{"compound": "Ge10SnSi3C2", "space_group": "Cm", "method": "GFN1-xTB (tight binding)", "remark": "doubtful: it includes the strain energy of another functional's geometry", "energy of mixing from Ge5Si2C and Ge5Sn2C in the Cmm2 structure [meV/atom]": -10.88}